Computed values

According to HSE06-D3(BJ)//r²SCAN+rVV10, the etch step (*Si)2GeF2 → the surface without it + GeF2(g) (GeF2 leaving; once the site has reacted with 1 F2) on Si0.5Ge0.5(100)-(2×1) with one F per dimer atom (at a site where one Ge atom starts bonded to F at 1.72, F at 1.77, Si at 2.39, Si at 2.40 Å, 1.22 nm² cell) (remark: r2SCAN+rVV10 missed its lab check on desorption; one random arrangement of the alloy) has an energy change of reaction through to fully separated products of 2.53 eV and an E_des of the gaseous product of 0.88 eV.

According to r²SCAN+rVV10, one H2O molecule in SiO2 (amorphous, ordinary density, from bond switching) (at one cell's bottleneck, in a ring of 7 Si and 7 O atoms, centred 2.33 Å from the nearest atom of the undisturbed glass, closest contact H to O 1.80 Å, at the transition state) (remark: the glass is a bond-switching model) has a largest harmonic wavenumber of the guest species with the host immobilized of 3820 1/cm, a 2nd highest harmonic eigenfrequency of the guest with the glass immobilised of 3700 1/cm, a 3rd highest harmonic frequency from the guest-only partial Hessian of 1630 1/cm, a harmonic vibrational frequency of the guest's 4th highest mode with the glass atoms frozen of 600 1/cm, a harmonic vibrational frequency of the guest's 5th highest mode with the glass atoms frozen of 410 1/cm and a harmonic vibrational frequency of the guest's 6th highest mode with the glass atoms frozen of 310 1/cm.

According to RPBE//rev-vdW-DF2, the reaction CH3CHCH* → CH3CCH* + H* on Al-terminated RuAl(100) (remark: not checked against measurements; the program warned about an electronic state) has a reaction energy at infinite separation of the adsorbed species of 0.44 eV.

At the DD-PBE0 level, a peroxide O-O dimer (self-trapped holes, defect charge +2) in amorphous In-Ga-O (1:1 In:Ga) (on atoms within a few Å of an O site at the top of the valence band, originally bonded to In at 2.04 Å, In at 2.10 Å, In at 2.11 Å, Fermi level at the conduction band minimum, against the perfect film) (remark: a learned potential made the glass; not checked against measurements, and a related check on crystals missed; one site in one model) shows a ΔEf (charge +2) of 4.03 eV.

According to optB88-vdW//rev-vdW-DF2, CHCH2CHC adsorbed on the Ir (211) facet (remark: the same calculation in rev-vdW-DF2 missed its lab check) has a formation energy relative to CH4(g) and H2(g) of 3.21 eV.

At the r2SCAN level, an In atom (bonded to 5 O at 1.99 to 2.23 Å) in amorphous In-Zn-O with In:Zn = 5:1 (defect-free, quenched sample 2) (remark: such values missed their lab check, which had only other elements; a learned potential made the glass) shows a ¹¹⁵In C_Q of -136 MHz and an EFG tensor asymmetry of 0.22.

According to PBE0-D3(BJ), gaseous SOCl2 has a R(S-O), central atom-ligand of 1.435 Å, a R(S-Cl), central atom-ligand of 2.072 Å, a partial charge on the central S from IAO population analysis of 1.25 e and a q_Bader(S), central atom of 1.77 e.

At the r²SCAN+rVV10 level, the etch step (*N)2HfF2 + H2O(g) → (*N)HfF2(OH) + *NH (H2O breaking the Hf-N back bond; once the site has reacted with 1 HF; Hf in place of the reacting Si atom; the site also has a dative bond to *NH; the site also has a dative bond to *NH2) on β-Si3N4(0001) with 6.0 × 10¹⁴ NH2/cm² and 6.0 × 10¹⁴ NH/cm² (1.50 nm² cell) (remark: charges from the smooth valence density) shows a net Bader charge on the atoms originating from the gas, with the products adsorbed of -0.19 e.

At the HSE06-D3(BJ)//r²SCAN+rVV10 with a CCSD(T) cluster correction level, the etch step (*O)(*Si)(*SiCl)SiCl + HCl(g) → (*Si)(*SiCl)SiCl2···*OH (HCl adding across the Si-O back bond; O inserted in one of its back bonds) on (100) silicon with a 2×1 dimer reconstruction and every dimer atom singly Cl-terminated (1.18 nm² cell) (remark: not checked against measurements) shows an adsorption energy of the pre-reaction complex (negative if exothermic) of -0.14 eV and an energy of reaction (infinitely separated reactants to product) of 1.28 eV.

According to PBEsol, N at the (10-11)[1-210] symmetric tilt grain boundary in hcp Ru (one solute atom per 0.66 nm²) (remark: only its sign in r2SCAN was checked against measurements) has a ΔW_sep per solute atom (Rice-Wang), solute at the most stable site of either fracture surface, negative for embrittlement of -2.30 eV.

At the RPBE level, a Mo monomer on V(110) (remark: the same calculation in r2SCAN+rVV10 missed its lab check on metal adatoms; the slab's magnetism may be an artefact) shows an adatom adsorption energy E_ads (gas-phase atom as zero, negative if bound) of -4.674 eV.

According to DLPNO-CCSD(T)/CBS//B3LYP-D4 plus ωB97M-V/SMD solvation, the aqueous reaction H2O + Al(OH)2(NHAl(OH)2(H2O))(H2O) → Al(OH)2(NH2)(H2O) + Al(OH)3(H2O) (undissociated molecules at 1 mol/L in pure water, no explicit solvent) (remark: checked against only a few measurements) has a reaction free energy at 25 °C of -38.2 kJ/mol.

According to HSE06, interstitial nitrogen (N_i) in gallium mononitride (GaN) (charge +1, spin 1, about Cs symmetry, nucleus: N with 4 Ga at 1.91 to 1.96 Å, 2.87 Å from the atom with the most spin, mean of 4 alike) has a principal component of A(¹⁴N) with the smallest absolute value of 2.52 MHz, an intermediate-magnitude principal value of the ¹⁴N hyperfine tensor of 2.55 MHz, a ¹⁴N hyperfine A-tensor eigenvalue with the largest absolute value of 5.20 MHz and a core spin-polarisation contribution to the ¹⁴N Fermi contact term of -0.74 MHz.

According to HSE06 on r²SCAN geometries, an O atom (bonded to 3 Ga; 3.12 Å from the defect) at an O vacancy holding one H (charge -1; as H on metal; the missing O was bonded to 4 Ga; nearest metals Ga at 1.9 Å, Ga at 2.1 Å, Ga at 2.2 Å, Ga at 2.3 Å and Ga at 3.2 Å) in amorphous Ga2O3 (a-Ga2O3) (remark: such values missed their lab check; a learned potential made the glass; metals trap two of the electrons, and in HSE06 such forms are almost never as stable as charge +1) has a ¹⁷O C_Q of 5.59 MHz.

At the PBE0-D3(BJ) level, the gas-phase reaction GaMe2(OH) → GaMe(OH) + Me shows a length of the Ga-C bond to the dissociating ligand before dissociation of 1.954 Å, a total Wiberg-Mayer bond index to the leaving ligand of 0.86, a relaxed force constant of the breaking bond of 234 N/m, a sum of Bader atomic charges over the leaving ligand in the reactant of -0.41 e and a bond snapping energy (electronic, unrelaxed fragments) of 352 kJ/mol.

At the transition-state theory on r²SCAN+rVV10 level, the reaction [CH3O]* + Mo(NtBu)2(NMe2)2 → NMe2* + [CH3O]Mo(NtBu)2(NMe2) (Mo(NtBu)2(NMe2)2 = bis(tert-butylimido)bis(dimethylamido)molybdenum) at a full inhibitor layer of trimethoxy(propyl)silane (bound by Si(nPr)(OMe)3 → SiC5H13O2* + CH3O*; 1.7 per nm²), less one molecule per cell, on clean TiN(100) (1.78 nm² cell, gas at 10 Pa) (remark: not checked against measurements; from a constrained structure, not a true saddle; the constraint may raise the top; the products lie above the transition state; with estimated vibrations) shows an Arrhenius activation energy at 250 °C, relative to the adsorbed state of 1.29 eV, a base-10 logarithm of the Arrhenius A factor for reaction from the adsorbed precursor state in s⁻¹ at 250 °C of 13.1, a log10 of the rate constant from the adsorbed state in s⁻¹ at 250 °C of 0.6 and a log10 γ (γ = reaction probability per collision) at 250 °C of -11.2.

At the HSE06-D3(BJ)//r²SCAN+rVV10 level, the reaction Al(Me2amd)2* + F* + H(Me2amd)(g) → Al(Me2amd)3* + HF(g) (Me2amd = N,N'-dimethylacetamidinate) at a top Al atom (originally bonded to 4 F and 2 O) on non-crystalline AlOF (in a rebuilt form of the surface, 1.39 nm² cell) (remark: not checked against measurements; a state may be metastable; one site of one small amorphous model) shows a reaction energy of ligand uptake of 1.33 eV.

According to B2GP-PLYP-D3(BJ)//ωB97X-D3(BJ), gaseous P4 (name: tetraphosphorus) (remark: not checked against measurements) has an adiabatic ionization energy of 9.02 eV, an adiabatic electron affinity (AEA) of 0.17 eV and a vertical electron detachment energy of the anion of 1.24 eV.

According to LAK on r²SCAN geometries, an O atom (neighbours Zn at 1.99 Å (which has 5 O), Zn at 2.00 Å (4 O), Zn at 2.05 Å (4 O), In at 2.19 Å (5 O); 3.87 Å from the defect) at an O vacancy holding one H (charge 0; as H on metal; the missing O was bonded to 1 In and 3 Ga; nearest metals Ga at 1.7 Å, In at 2.2 Å, Ga at 2.3 Å, Ga at 2.4 Å and Ga at 3.0 Å) in amorphous 1:3:2 indium-gallium-zinc oxide (remark: not checked against measurements; a learned potential made the glass; this form is never the stable one in HSE06) has a ¹⁷O isotropic hfcc of -27.9 MHz, a smallest-magnitude principal value of the ¹⁷O hyperfine tensor of -20.3 MHz, a ¹⁷O hyperfine principal value (intermediate in magnitude) of -20.5 MHz and a ¹⁷O hyperfine tensor eigenvalue of greatest magnitude of -42.9 MHz.

According to HSE06 ΔSCF on r²SCAN+rVV10 geometries, a C atom (bonded to 3 H and C) of intact adsorbed EtOH on hydroxylated wurtzite ZnO(0001), with 5.6 bridging OH per nm² (coverage 0.92 per nm²) (remark: the slab has an unscreened polarization field; the slab's own field lowers the top's lines by roughly 0.2 eV against the substrate's; at best metastable, as a reacted form is lower; a bond of the surface opens) has a C 1s core ionization energy (relative to the vacuum level of the surface with no adsorbate, calibrated using one experimental peak) of 288.71 eV.

According to r2SCAN, an O atom (bonded to 1 In, 1 Ga and 1 Zn; 3.75 Å from the defect) at interstitial H (charge -1; as H on metal; nearest metals Ga at 1.7 Å, Zn at 1.7 Å, Ga at 3.0 Å, In at 3.3 Å and Ga at 3.4 Å) in amorphous InGaZnO4 (a-InGaZnO4) (remark: not checked against measurements; a learned potential made the glass; the structure isn't a minimum in HSE06; usually not the lowest form at this charge; without the cell's charged background, about 0.2 eV higher per unit of positive charge; with the core hole its sign may differ) has an initial-state O 1s binding energy relative to the average for oxygen in the defect-free film of 0.01 eV and a change in the atom's initial-state O 1s binding energy on introducing the defect of -0.01 eV.

According to B2GP-PLYP-D3(BJ)//ωB97X-D3(BJ), dissociative ionization of gaseous BH2(OH) into BH(OH) + H⁺ + 2 e⁻ by electron impact (remark: not checked against measurements) has a thermochemical onset at 0 K of 17.93 eV.

At the harmonic transition-state theory on optB88-vdW//rev-vdW-DF2 level, the reaction SiF* → F* + Si* on Ni/Si-terminated NiSi(010) (axes b < a < c) (remark: the same calculation in rev-vdW-DF2 missed its lab check on barriers) shows a log10(kf/s⁻¹) at 200 °C of 4.4, a log10(kf/s⁻¹) at 300 °C of 5.8, a log10(kf/s⁻¹) at 400 °C of 6.8 and a log10 of the reverse rate constant in s⁻¹ at 300 °C, per site at unit coverages of 6.3.

At the transition-state theory on rev-vdW-DF2//r²SCAN+rVV10 level, MoO2Cl2 adsorbed on a full inhibitor layer of benzenethiol (bound by PhSH → C6H5* + S* + ½ H2; 2.0 per nm²) on bare Mo(110) (1.54 nm² cell) (remark: not checked against measurements; with estimated vibrations) shows an Ea(molecular desorption, 400 °C) in the Arrhenius rate law of 1.74 eV, a log10 of the rate coefficient for molecular desorption in s⁻¹ at 250 °C of 1.4, a log10 of the rate coefficient for molecular desorption in s⁻¹ at 400 °C of 5.2 and a log10 of the rate coefficient for molecular desorption in s⁻¹ at 550 °C of 7.5.